Calculated properties

Q: What does r2SCAN meta-GGA give for a Ga atom (bonded to 4 O; 3.28 Å from the defect) at an O vacancy holding one H (charge -1; as H on metal; the missing O was bonded to 2 Ga and 1 Zn; nearest metals Ga at 1.4 Å, Zn at 1.9 Å, Ga at 2.3 Å, Ga at 3.0 Å and Zn at 3.4 Å) in InGaZnO₄ in the amorphous state (remark: such values missed their lab check; a learned potential made the glass; it may ionize in a larger cell; metals trap two of the electrons, and in HSE06 such forms are almost never as stable as charge +1)?
A: The ⁷¹Ga quadrupole coupling constant (C_Q) is -10.8 MHz and the asymmetry parameter η of the electric field gradient tensor is 0.35.

Q: What does HSE06 on r2SCAN geometries give for a Ga atom (bonded to 6 O; 3.15 Å from the defect) at interstitial H (charge -1; as H on metal; nearest metals In at 1.7 Å, In at 2.3 Å, Ga at 3.0 Å, In at 3.1 Å and Ga at 3.1 Å) in amorphous In-Ga-O with In:Ga = 1:2 (remark: such values missed their lab check; a learned potential made the glass; usually not the lowest form at this charge)?
A: The ⁷¹Ga quadrupole coupling constant (C_Q) is 23.8 MHz.

Task: estimate the LAK on r2SCAN geometries result for a Ga atom (bonded to 4 O at 1.82 to 1.86 Å) (the 2nd highest in coupling of 4 such) in amorphous Ga-Zn-O with Ga:Zn = 2:1 (pristine structure from quench run 8) (remark: such values missed their lab check; a learned potential made the glass).
Answer: ⁷¹Ga quadrupole coupling constant (C_Q) 12.6 MHz

Q: What does HSE06 on r2SCAN geometries give for a Ga atom (bonded to 4 O; 3.59 Å from the defect) at an O vacancy holding one H (charge -1; as H on metal; the missing O was bonded to 3 Ga; nearest metals Ga at 1.8 Å, Ga at 1.8 Å, Ga at 1.9 Å, Zn at 3.6 Å and Ga at 3.6 Å) in amorphous Ga-Zn-O with Ga:Zn = 5:1 (remark: such values missed their lab check; a learned potential made the glass; metals trap two of the electrons)?
A: The ⁷¹Ga quadrupole coupling constant (C_Q) is 10.1 MHz.

Task: estimate the r2SCAN meta-GGA result for a Ga atom (bonded to 5 O; 2.94 Å from the defect) at an O vacancy holding two H (charge 0; as two H on metals; the missing O was bonded to 3 Ga; nearest metals Ga at 1.9 Å, Ga at 2.2 Å, Ga at 2.6 Å, Ga at 2.7 Å and Ga at 2.9 Å) in Ga₂O₃ in the amorphous state (remark: such values missed their lab check; a learned potential made the glass).
Answer: ⁷¹Ga quadrupole coupling constant (C_Q) 16.2 MHz and asymmetry parameter η of the electric field gradient tensor 0.55

Task: estimate the LAK on r2SCAN geometries result for a Ga atom (bonded to 4 O; 3.99 Å from the defect) at an O vacancy holding two H (charge +2; as one H on metal and a hydroxyl; the missing O was bonded to 2 In and 2 Zn; nearest metals In at 2.1 Å, In at 2.2 Å, Zn at 2.6 Å, Zn at 3.1 Å and Zn at 3.2 Å) in amorphous In-Ga-Zn oxide (In:Ga:Zn = 2:1:3) (remark: such values missed their lab check; a learned potential made the glass).
Answer: ⁷¹Ga quadrupole coupling constant (C_Q) -15.6 MHz

Task: estimate the LAK on r2SCAN geometries result for a Ga atom (neighbours O at 1.82, 1.83, 1.85 and 1.93 Å; nearest metal In at 3.03 Å; 2.91 Å from the defect) at interstitial H (charge +1; as a hydroxyl; nearest metals Ga at 2.4 Å, Ga at 2.5 Å, Ga at 2.9 Å, Ga at 2.9 Å and In at 3.4 Å) in amorphous 2:3:1 indium-gallium-zinc oxide (remark: such values missed their lab check; a learned potential made the glass).
Answer: ⁷¹Ga quadrupole coupling constant (C_Q) 19.2 MHz and asymmetry parameter η of the electric field gradient tensor 0.17

Task: estimate the LAK on r2SCAN geometries result for a Ga atom (bonded to 4 O at 1.81 to 1.89 Å) (the higher in coupling of 2 such) in amorphous In-Ga oxide (In:Ga = 1:5) (defect-free, quenched sample 4) (remark: such values missed their lab check; a learned potential made the glass).
Answer: ⁷¹Ga quadrupole coupling constant (C_Q) 18.6 MHz

Q: What does LAK on r2SCAN geometries give for a Ga atom (bonded to 4 O; 2.73 Å from the defect) at interstitial H (charge +1; as a hydroxyl; nearest metals Ga at 2.4 Å, In at 2.6 Å, Ga at 2.7 Å, Ga at 3.1 Å and Ga at 3.2 Å) in amorphous 3:2:1 indium-gallium-zinc oxide (remark: such values missed their lab check; a learned potential made the glass; includes a lasting rearrangement of the glass)?
A: The ⁷¹Ga quadrupole coupling constant (C_Q) is -11.6 MHz.

Task: estimate the HSE06 on r2SCAN geometries result for a Ga atom (bonded to 4 O; 3.63 Å from the defect) at an O vacancy (charge +2; the missing O was bonded to 2 In, 1 Ga and 1 Zn; nearest metals Ga at 2.1 Å, In at 2.3 Å, Zn at 2.6 Å, In at 3.1 Å and Zn at 3.3 Å) in amorphous 1:2:1 indium-gallium-zinc oxide (remark: such values missed their lab check; a learned potential made the glass).
Answer: ⁷¹Ga quadrupole coupling constant (C_Q) -17.2 MHz

Q: What does LAK on r2SCAN geometries give for a Ga atom (bonded to 4 O at 1.81 to 1.86 Å) in amorphous 1:3:6 indium-gallium-zinc oxide (pristine structure from quench run 8) (remark: such values missed their lab check; a learned potential made the glass)?
A: The ⁷¹Ga quadrupole coupling constant (C_Q) is 17.4 MHz.

Task: estimate the LAK on r2SCAN geometries result for a Ga atom (bonded to 4 O; 3.30 Å from the defect) at interstitial H (charge -1; as H on metal; nearest metals Ga at 1.5 Å, In at 2.3 Å, Ga at 3.2 Å, In at 3.3 Å and Ga at 3.3 Å) in amorphous In-Ga-O with In:Ga = 1:1 (remark: such values missed their lab check; a learned potential made the glass; usually not the lowest form at this charge).
Answer: ⁷¹Ga quadrupole coupling constant (C_Q) 11.8 MHz

Q: What does LAK on r2SCAN geometries give for a Ga atom (bonded to 4 O at 1.79 to 1.89 Å) in amorphous Ga-Zn-O with Ga:Zn = 1:2 (pristine structure from quench run 5) (remark: such values missed their lab check; a learned potential made the glass; the sign means little, as η is near 1)?
A: The ⁷¹Ga quadrupole coupling constant (C_Q) is -19.2 MHz.

Task: estimate the LAK on r2SCAN geometries result for a Ga atom (bonded to 4 O at 1.85 to 1.86 Å) in amorphous 1:4:1 indium-gallium-zinc oxide (pristine structure from quench run 8) (remark: such values missed their lab check; a learned potential made the glass).
Answer: ⁷¹Ga quadrupole coupling constant (C_Q) -11.7 MHz

Q: What does r2SCAN with semicore states give for a Ga atom (bonded to 4 O at 1.82 to 1.91 Å) in amorphous 1:1:4 indium-gallium-zinc oxide (pristine structure from quench run 6) (remark: such values missed their lab check; a learned potential made the glass)?
A: The ⁷¹Ga quadrupole coupling constant (C_Q) is 15.9 MHz.

Q: What does LAK on r2SCAN geometries give for a Ga atom (bonded to 5 O at 1.86 to 2.35 Å) in amorphous In-Ga-O with In:Ga = 2:1 (pristine structure from quench run 7) (remark: such values missed their lab check; a learned potential made the glass)?
A: The ⁷¹Ga quadrupole coupling constant (C_Q) is 19.8 MHz.

Task: estimate the LAK on r2SCAN geometries result for a Ga atom (bonded to 4 O; 3.65 Å from the defect) at an O vacancy holding one H (charge +1; as H on metal; the missing O was bonded to 2 Ga and 1 Zn; nearest metals Ga at 1.8 Å, Zn at 2.0 Å, Ga at 2.8 Å, Ga at 3.5 Å and Ga at 3.6 Å) in amorphous Ga-Zn oxide (Ga:Zn = 1:1) (remark: such values missed their lab check; a learned potential made the glass).
Answer: ⁷¹Ga quadrupole coupling constant (C_Q) -16.3 MHz

Q: What does r2SCAN meta-GGA give for a Ga atom (bonded to 5 O; 1.35 Å from the defect) at an O vacancy (charge +2; the missing O was bonded to 2 In and 1 Ga; nearest metals Ga at 1.3 Å, In at 2.4 Å, In at 2.5 Å, Zn at 2.9 Å and In at 3.3 Å) in amorphous 10:1:1 indium-gallium-zinc oxide (remark: such values missed their lab check; a learned potential made the glass; includes a lasting rearrangement of the glass)?
A: The ⁷¹Ga quadrupole coupling constant (C_Q) is -19.5 MHz and the asymmetry parameter η of the electric field gradient tensor is 0.81.

Task: estimate the LAK on r2SCAN geometries result for a Ga atom (bonded to 4 O; 3.70 Å from the defect) at an O vacancy with one H 2.4 Å away (charge -1; as H on metal; the missing O was bonded to 2 In, 1 Ga and 1 Zn; the metals nearest to the vacant site are In at 1.5 Å, In at 1.8 Å, Zn at 2.6 Å, Ga at 2.9 Å and Zn at 3.7 Å) in amorphous In-Ga-Zn oxide (In:Ga:Zn = 5:1:3) (remark: such values missed their lab check; a learned potential made the glass; it may ionize in a larger cell; metals trap two of the electrons, and in HSE06 such forms are almost never as stable as charge +1).
Answer: ⁷¹Ga quadrupole coupling constant (C_Q) -8.6 MHz

Task: estimate the r2SCAN meta-GGA result for a Ga atom (bonded to 4 O; to 5 O without the defect; 2.64 Å from the defect) at interstitial H (charge +1; as a hydroxyl; nearest metals Ga at 2.3 Å, Ga at 2.6 Å, In at 2.7 Å, Zn at 3.2 Å and In at 3.2 Å) in amorphous 4:1:1 indium-gallium-zinc oxide (remark: such values missed their lab check; a learned potential made the glass).
Answer: ⁷¹Ga quadrupole coupling constant (C_Q) 17.3 MHz and asymmetry parameter η of the electric field gradient tensor 0.80